{"formula": "gaseous Mo(CH3O)3Cl", "xc": "ωB97M-V//ωB97X-D3(BJ)", "spin multiplicity of the ground state": 3}
{"formula": "diamond cubic Si", "sg": "Fd-3m", "case": "Ga on Si's site next to Sb on Si's site, in its lowest form at each charge", "xc": "DFT-r2SCAN", "minimum principal component of the elastic dipole tensor for q = 0 (positive = expansive) [eV]": 8.4, "P_2 (q = 0), elastic dipole tensor eigenvalue with P_1 ≤ P_2 ≤ P_3 (positive for expansion) [eV]": 8.7, "largest principal value of the elastic dipole tensor in charge state 0 (positive for lattice expansion) [eV]": 8.7}
{"formula": "hexagonal Al1 C1 Ta2", "sg": "P63/mmc", "case": "B_i migration, ground state B_C with the C atom pushed out, slow axis [001]", "xc": "r2SCAN+rVV10 + harmonic transition-state theory on rescaled r2SCAN geometries and vibrations", "remark": "not checked against measurements; the lowest interstitial has a host atom off its site, which may take a high barrier to reach; in the undisturbed crystal it would dissolve less, bind to vacancies more strongly and perhaps move faster; most of the impurity would be trapped at vacancies, so a measured diffusivity would be lower; reaching this path from the most stable site may cost more", "common logarithm of the diffusion constant in m² s⁻¹ at 100 °C": -66.8, "common logarithm of the diffusion constant in m² s⁻¹ at 400 °C": -39.6, "common logarithm of the diffusion constant in m² s⁻¹ at 800 °C": -27.0, "effective activation energy of diffusivity, −k_B d(ln D)/d(1/T), at 400 °C [eV]": 4.51, "common logarithm of the diffusion frequency factor D₀ in m²/s at 400 °C": -5.8}
{"formula": "gas-phase protolysis Pt(CH3)2(cod) + PH3 → Pt(CH3)(PH2)(cod) + CH4", "case": "cod: 1,5-cyclooctadiene", "xc": "transition-state theory with Eckart tunneling on r2SCAN-D4//ωB97X-D3(BJ)", "remark": "the same calculation in ωB97M-V missed its lab check on rates", "decadic logarithm of the reaction rate constant in cm³ per molecule per second at 100 °C in the high-pressure limit": -27.7, "decadic logarithm of the reaction rate constant in cm³ per molecule per second at 200 °C in the high-pressure limit": -24.9, "decadic logarithm of the reaction rate constant in cm³ per molecule per second at 300 °C in the high-pressure limit": -23.0, "decadic logarithm of the reaction rate constant in cm³ per molecule per second at 400 °C in the high-pressure limit": -21.6}
{"formula": "Al-terminated D0₂₃-ZrAl3(110) with adsorbed Al(N(CH3)2)2Br", "xc": "rev-vdW-DF2", "adsorption-induced change in zero-point energy [eV]": 0.05, "total net Bader charge summed over the adsorbate atoms [e]": -1.07, "work function change upon adsorption at one adsorbate per 1.47 nm² [eV]": -0.32, "highest unscaled harmonic adsorbate frequency ω_max [cm^-1]": 3014}
{"formula": "N diffusing along the (11-23)[1-100] STGB of hcp Ru", "xc": "RPBE", "remark": "the same calculation in r2SCAN missed its lab check", "substitutional nitrogen energy relative to the most stable nitrogen state there [eV]": 0.77, "E(N_i) − E(most stable N state there) [eV]": 0.00}
{"formula": "θ-TaN(0001), with a full layer of NH in the places of the next N", "case": "surface N atom (bonded to 3 Ta, and to Ta of the adsorbate; 0.2 Å above the adsorbate-free surface's top heavy atom) beside the adsorbed product of the step N-TaCl4* + NH2 → N-TaCl3(NH2)* + Cl (earlier: TaCl5 binds at N-H and loses Cl as HCl), adsorption density 1.12 nm⁻²", "xc": "r2SCAN on r2SCAN+rVV10 geometries", "remark": "an idealized termination; the product may have lower forms", "Bader charge on N in the ground state [e]": -1.50, "Bader charge of N with the core hole (hole charge included) [e]": -1.28}
{"formula": "Ni(CH3CH(CH3)NC(CH3)NC(CH3)CH3)(iPr-amd) adsorbed on Al-terminated Ni2Al3(10-11)", "case": "iPr-amd: N,N'-diisopropylacetamidinate", "xc": "optB88-vdW//rev-vdW-DF2", "remark": "the same calculation in rev-vdW-DF2 missed its lab check; some starts fell apart, so it may be short-lived", "formation energy relative to Ni(s), CH4(g), NH3(g) and H2(g) [eV]": 9.60}
{"formula": "CH3CH2C* → CH3CHC* + H* on Ir(100)", "xc": "optB88-vdW//rev-vdW-DF2", "remark": "the same calculation in rev-vdW-DF2 missed its lab check", "forward barrier E_a,fwd, referenced to the adsorbed reactant [eV]": 0.75}
{"formula": "Si-terminated C49-TiSi2(021) slab with N in a subsurface interstitial position", "case": "axes a < c < b, the most weakly bound atom of an adsorbed layer of 4.9 N atoms/nm² (4 per cell), with the others left on the surface, most stable site 2.37 to 4.73 Å deep", "xc": "r2SCAN+rVV10 on rescaled rev-vdW-DF2 geometries", "remark": "the same calculation in rev-vdW-DF2 missed its lab check on pure metals; the real surface would probably be partly covered by its own adatoms", "energy relative to the adsorbed state N* [eV]": 2.16}
{"formula": "(0001)-oriented α-Al2O3 with its surface hydroxylated to 15.3 bridging OH per nm²", "case": "surface O atom (bonded to 2 Al, and to Si of the adsorbate; level with the adsorbate-free surface's top heavy atom; one of 2 alike) beside the adsorbed product of the step O-H* + O-SiH3* → (O)2SiH2* + H2 (earlier: SiH3(NiPr2) binds at O-H and loses NiPr2 as HNiPr2), adsorption density 0.73 nm⁻²", "xc": "HSE06 ΔSCF on r2SCAN+rVV10 geometries", "remark": "its lab check passed, but had no case like this; the product may have lower forms", "binding energy E_b of the oxygen 1s level with respect to the vacuum level of the surface without adsorbates (calibrated to one measured line) [eV]": 534.95, "O 1s binding energy shift relative to the substrate peak [eV]": 0.79}
{"formula": "adsorbed Ni atom on suspended monolayer SnS with the puckered, black-phosphorus-like structure", "xc": "r2SCAN+rVV10", "remark": "the same atoms are lower as another defect; not checked against measurements", "neutral defect formation energy referenced to fcc Ni [eV]": 1.38}
{"formula": "monoclinic ZrO2", "case": "F–Ti complex (F_i–Ti_Zr), net charge -1 e", "xc": "DFT-r2SCAN", "remark": "such values missed their lab check", "O 1s binding energy shift relative to defect-free bulk in the initial-state approximation (single atom 1.3 Å from the defect centre) [eV]": -0.24, "O 1s binding energy shift relative to defect-free bulk in the initial-state approximation (single atom 2.0 Å from the defect centre) [eV]": -0.09, "O 1s binding energy shift relative to defect-free bulk in the initial-state approximation (single atom 2.1 Å from the defect centre) [eV]": -0.42, "O 1s binding energy shift relative to defect-free bulk in the initial-state approximation (single atom 2.2 Å from the defect centre) [eV]": 0.13, "O 1s binding energy shift relative to defect-free bulk in the initial-state approximation (single atom 2.8 Å from the defect centre) [eV]": -0.29, "O 1s binding energy shift relative to defect-free bulk in the initial-state approximation (single atom 3.0 Å from the defect centre) [eV]": 0.17}
{"formula": "initially clean Cu(110) with 8.4 Cl atoms added per nm²", "case": "recoil ejection of CuCl from the surface, single trajectory, E_recoil = 5.587 eV, whole-group kick of CuCl (shared ligands counted) outward along the normal, 7 Cu-Cu + 1 Cu-Cl + 2 Cl-Cu anchoring bonds, Cu depth 1.82 Å below the highest atom, 0.72 nm² cell at 0 K", "xc": "r2SCAN molecular dynamics", "magnetic moment summed over the atomic spheres of the CuCl at 16.34 fs [μ_B]": 0.00, "magnetic moment summed over the atomic spheres of the CuCl at 33.98 fs [μ_B]": 0.00, "magnetic moment summed over the atomic spheres of the CuCl at 51.83 fs [μ_B]": 0.00, "magnetic moment summed over the atomic spheres of the CuCl at 71.16 fs [μ_B]": 0.00, "magnetic moment summed over the atomic spheres of the CuCl at 91.88 fs [μ_B]": 0.00, "magnetic moment summed over the atomic spheres of the CuCl at 114.77 fs [μ_B]": 0.00}
{"formula": "interstitial H near the interface of SiO2 on Si0.5Ge0.5(001) strained to Si", "case": "0.4 Å into the amorphous SiO2 from interface 2, bonded to 1 Si at charge +1, bonded to 1 Si at charge -1", "xc": "TASK", "remark": "one site in one model; its rebonding leaves an atom further out short of a bond; the same calculation in HSE06 missed its lab check", "ε(0/-1) − E_VBM, Si0.5Ge0.5 [eV]": 0.28}
{"formula": "hydroxylated α-cristobalite SiO2(101) (single silanols, 4.9 OH/nm²)", "case": "reaction La-O-H* + TiCl4 → La-O-TiCl3* + HCl (next cycle's ligand exchange; following O-H* + LaCp3 → O-La(C5H5)2* + CpH and then O-La(C5H5)2* + H2O → O-La(C5H5)(OH)* + CpH and then O-La(C5H5)(OH)* + H2O → O-La(OH)2* + CpH; the grafted La is bonded to two O and two OH of the surface), cell area 1.63 nm²", "xc": "r2SCAN+rVV10", "remark": "the starting surface has a lower form", "ε_HOMO of the product slab relative to the vacuum level after removal of any volatile product [eV]": -7.64, "slab LUMO energy relative to vacuum after the reaction step (any gaseous product removed) [eV]": -3.87, "outward dipole moment change Δμ per cell after the reaction step, relative to the surface before it, excluding any gas-phase product [e Å]": -0.32}
{"formula": "product complex of the gas-phase protolysis RhCp(CO)2 + PH3 → Rh(PH2)(CO)2 + CpH", "case": "in the singlet electronic state", "xc": "PW6B95-D3(BJ)//ωB97X-D3(BJ)", "remark": "not checked against measurements", "enthalpy minus the summed enthalpies of the isolated reactants, all at 298 K [kJ/mol]": 50.4}
{"formula": "cubic BAs", "sg": "F-43m", "case": "Si interstitial defect, net charge +2 e", "xc": "HSE06 (partly with r2SCAN force constants) + T-matrix", "remark": "not checked against measurements; from a small supercell, whose images affect the defect strongly", "frequency of the lowest phonon-scattering resonance, sharp or broad, determined from scattering phase shifts [THz]": 5.2}
{"formula": "gaseous CrS2", "case": "name: chromium disulfide", "xc": "G0W0@ωB97X-D3(BJ)//ωB97X-D3(BJ)", "remark": "not checked against measurements; spin-contaminated", "BE of occupied level 13 (levels counted from the highest, degeneracies grouped) [eV]": 11.4, "BE of occupied level 14 (levels counted from the highest, degeneracies grouped) [eV]": 11.9, "BE of occupied level 15 (levels counted from the highest, degeneracies grouped) [eV]": 20.0, "BE of occupied level 16 (levels counted from the highest, degeneracies grouped) [eV]": 20.4, "BE of occupied level 17 (levels counted from the highest, degeneracies grouped) [eV]": 20.9, "BE of occupied level 18 (levels counted from the highest, degeneracies grouped) [eV]": 21.2}
{"formula": "transition state of chlorine in-diffusion at the Al–Sc-terminated Al3Sc(111) surface", "case": "1.1 Cl nm⁻², linking the most stable surface site with the most stable site at a depth of 2.15–4.3 Å", "xc": "rev-vdW-DF2", "remark": "the saddle leads to a state with a displaced host atom", "largest host-lattice atomic displacement u_max [Å]": 1.15, "energy cost of distorting the host lattice [eV]": 2.93}
{"formula": "aqueous complexation reaction [Cu(NH2OH)2(H2O)4]2+ + NH2OH = [Cu(NH2OH)3(H2O)3]2+ + H2O", "case": "ligand, in any protonation state: hydroxylamine", "xc": "PBE0-D3(BJ)/SMD//B3LYP-D4 with 12 explicit outer waters", "remark": "the same calculation in ωB97M-V/SMD missed its lab check; the method's mean absolute error on like measurements is 3.3 log units", "log10 of the stability constant at 25 °C": 4.6}
{"formula": "inward diffusion of H at the W(100) surface", "case": "1.2 H atoms/nm², from its most stable site on the surface to that up to 2.15 Å deep, no tunneling", "xc": "rev-vdW-DF2 + harmonic transition-state theory", "remark": "this method missed its lab check", "log₁₀(k/s⁻¹) at 200 °C": -5.3, "log₁₀(k/s⁻¹) at 300 °C": -2.0, "log₁₀(k/s⁻¹) at 400 °C": 0.2}
{"formula": "amorphous In-Zn-O with In:Zn = 1:2", "case": "In atom (bonded to 5 O at 2.09 to 2.13 Å), melt-quench model no. 3, without defects", "xc": "DFT-r2SCAN", "remark": "such values missed their lab check, which had only other elements; a learned potential made the glass", "QCC C_Q for In-115 [MHz]": 265, "quadrupole asymmetry parameter η": 0.20}
{"formula": "O1 Zn1", "case": "In–Ag complex (In_Zn–Ag_Zn), ground-state configuration in each charge state", "xc": "DFT-r2SCAN", "remark": "not checked against measurements", "lowest principal elastic dipole moment at charge +1 and E_F = E_v (positive sign: defect expands the lattice) [eV]": 11.4, "elastic dipole tensor, middle principal component, q = +1, E_F at VBM, positive if the defect expands the lattice [eV]": 13.5, "largest eigenvalue of the defect force-dipole tensor at charge +1, with the Fermi level at the valence band edge (positive when the defect expands the lattice) [eV]": 17.9}
{"formula": "HfN", "sg": "Fm-3m", "case": "interstitial P, P takes a site of N and pushes that atom out, under 1 bar each of PH3 and H2, if no compound forms", "xc": "PBEsol on rescaled r2SCAN geometries", "remark": "not checked against measurements; the small cell strains the interstitial, raising its energy", "log10 of the equilibrium concentration of dissolved P in atoms per host atom at 100 °C": -83.4, "log10 of the equilibrium concentration of dissolved P in atoms per host atom at 400 °C": -45.8, "log10 of the equilibrium concentration of dissolved P in atoms per host atom at 800 °C": -28.3}
{"formula": "amorphous La2Hf2O7 network", "case": "one H2O molecule, static geometry at the minimum-energy site of one simulation cell, centre 2.28 Å from the closest atom of the guest-free glass, closest contact H···O = 1.76 Å", "xc": "r2SCAN+rVV10", "remark": "a learned potential made the glass; bonds of the glass change; for the intact gas, which may also react with the glass; the energy may include a settling of the glass; a lower site may be missing", "7th highest harmonic frequency from the guest-only partial Hessian [cm^-1]": 300, "8th highest harmonic frequency from the guest-only partial Hessian [cm^-1]": 270, "9th highest harmonic frequency from the guest-only partial Hessian [cm^-1]": 240}
{"formula": "otherwise clean germanium (001)-(2×1) surface", "case": "reaction BCl* → B* + Cl* (decomposition of an adsorbed fragment; the group's Cl moves to a surface Ge atom that is bonded to its site) bridging neighbouring atoms of two dimers in one row (Ge and Ge), 2.56 nm² supercell", "xc": "HSE06-D3(BJ)//r2SCAN+rVV10", "remark": "not checked against measurements; the reference surface relaxed to a lower form; the surface rearranged as it relaxed", "E_rxn [eV]": 0.69}
{"formula": "In-Ga-Zn oxide (amorphous, 2:1:2 metal atomic ratio)", "case": "Zn atom (bonded to 3 O; to 4 O without the defect; 1.99 Å from the defect) at an O vacancy (charge 0; the missing O was bonded to 1 In, 1 Ga and 1 Zn; nearest metals Ga at 1.6 Å, In at 1.6 Å, Zn at 2.0 Å, In at 3.3 Å and Zn at 3.4 Å)", "xc": "HSE06 on r2SCAN geometries", "remark": "such values missed their lab check; a learned potential made the glass", "C_Q(⁶⁷Zn) [MHz]": 27.1}
{"formula": "molecular N2 trapped interstitially in an amorphous In/Ga/Zn oxide, In:Ga:Zn = 1:4:1", "case": "averaged over sites lining the voids", "xc": "HSE06 + transition-state theory with r2SCAN prefactors", "remark": "a learned potential made the glass; not checked against measurements; a lower hop is often missed; one hop doesn't show how mobile it is", "log10 of the lowest-energy-barrier N2 hop rate per second at 100 °C (charge 0)": -13.3, "log10 of the lowest-energy-barrier N2 hop rate per second at 250 °C (charge 0)": -5.9, "log10 of the lowest-energy-barrier N2 hop rate per second at 400 °C (charge 0)": -1.8}
{"formula": "amorphous WO3", "case": "reaction W-O + H2S → W-SH + H-O of one molecule with one W-O bond, at one 2.02 Å bond picked as typical, with the attacked W bonded to 5 O, and the leaving O to 2 W at an angle of 170° to the bond", "xc": "PBE0-D3(BJ) on r2SCAN+rVV10 geometries", "remark": "barely checked against measurements; a learned potential made the glass; other bonds change too; its cells are open ones, with large voids; probably about 0.2 eV too low, to judge by coupled cluster on molecules; the search is unsure in glasses with a metal; the attacked bond doesn't fully break", "energy barrier relative to the most stable pre-reaction complex at the bond [eV]": 1.05}
{"formula": "gaseous Mo(vtms)(CO)5⁻", "case": "in loosely held pieces, anion of: pentacarbonyl(vinyltrimethylsilane)molybdenum", "xc": "ωB97M-V//ωB97X-D3(BJ)", "ground-state spin multiplicity (2S + 1)": 2}
{"formula": "interstitial C near the interface of Al2O3 on 4H-SiC(0001)", "case": "3.6 Å into the 4H-SiC from interface 2, the C face, (000-1), of 4H-SiC against Al2O3, bonded to 1 C + 3 Si at charge +2, bonded to 1 C + 3 Si at charge -2", "xc": "TASK", "remark": "one site in one model; shallow levels aren't counted; includes a wider rearrangement of the stack", "favored charge state with the Fermi energy at the 4H-SiC VBM [e]": 2, "equilibrium charge state at E_F = E_C in 4H-SiC [e]": -2}